Calculated properties

Crystal & Symmetry & System & Method & Result & experimental value \\
\hline
Mg$_2$Zr$_6$N$_7$H & Fm$\bar{3}$m & - & r2SCAN & shear modulus μ 131 GPa; Young's modulus (Y) 329 GPa & - \\
molybdenum(VI) oxide & Amm2 & - & an optimally tuned hybrid with spin-orbit coupling & calculated band-gap energy 3.02 eV & MoO3 (orthorhombic layer structure, Pbnm, Pnma): band gap 3.05 eV (298 K) \\
IrPtSb$_3$ & R$\bar{3}$ & - & r2SCAN & K$_0$ 122 GPa & - \\
MgCN2 & I-42d & (100) surface & r2SCAN+rVV10 & surface energy 0.32 J m⁻² & - \\
Pd$_5$SnGe$_2$ & I4/mcm & - & PBEsol & calculated band-gap energy 0.00 eV & - \\
LiCu2O3 & Pmmn & - & r2SCAN & theoretical density 5.22 g/cm3; energy relative to competing phases 28 meV/atom; atomisation energy per atom 4.06 eV/atom; D(E$_F$) 0.29 per eV per atom & - \\
Ca$_3$N & P$\bar{3}$m1 & - & PBEsol & theoretical density 2.07 g/cm3; D(E$_F$) 0.48 per eV per atom & - \\
CaYCu$_2$O$_4$ & I4/mmm & - & r2SCAN, for the best-conducting or the mean polarisation & photon energy at which the imaginary part of the interband dielectric function reaches 1 (highest-conductivity polarization or polarization average) 2.11 eV; lowest plasmon energy for the electric field along the most conductive direction or averaged over directions 1.87 eV & - \\